cubic yttrium oxide, hafnium–vacancy defect pair (Hf_{Y}–v_{Y}), charge state -2, on the Y site with 6 O neighbors at 2.28 Å and the Y site with 6 O neighbors at 2.25–2.33 Å
functional: r²SCAN
remark: such values missed their lab check, which had only other elements
initial-state Y 3d binding-energy shift from the perfect crystal (mean over 2 atoms 3.0 Å from the defect's centre): -0.57 eV
initial-state Y 3d binding-energy shift from the perfect crystal (one atom 3.3 Å from the defect's centre): -0.40 eV
initial-state Y 3d binding-energy shift from the perfect crystal (mean over 2 atoms 4.6 Å from the defect's centre): -0.81 eV
initial-state Y 3d binding-energy shift from the perfect crystal (one atom 5.2 Å from the defect's centre): -0.80 eV